Calculated properties

[r²SCAN+rVV10//rev-vdW-DF2] reaction SiH3CH3* → CH3* + SiH3* on Ni-terminated δ-Ni2Si(100) (axes b < a < c) precovered with 7.6 CH3 per nm², 1.05 nm² surface supercell (remark: the same calculation in rev-vdW-DF2 missed its lab check on clean surfaces' barriers; the layer rearranges into a higher form than its reference, and a lower one may exist; the search may have missed a lower arrangement of the layer; only an estimate, as no saddle converged): Ea from the adsorbed reactant = 2.26 eV, activation energy of the reverse reaction from the separately adsorbed products = 1.19 eV, transition-state level on the energy profile, with the gas-phase reactant as zero = 2.01 eV
[CCSD(T)//ωB97X-D3(BJ)] the gas-phase ligand exchange YCl3 + SiH2I2 → YCl2I + SiH2ClI (remark: not checked against measurements; its basis overbinds saddles with such heavy atoms, so the barrier is probably too low): activation enthalpy at 298 K relative to the separated reactants on the singlet surface = 7.9 kJ mol⁻¹